[PBEsol+SOC] intermetallic ZrRuCoGa [#216]: computed band-gap energy = 0.00 eV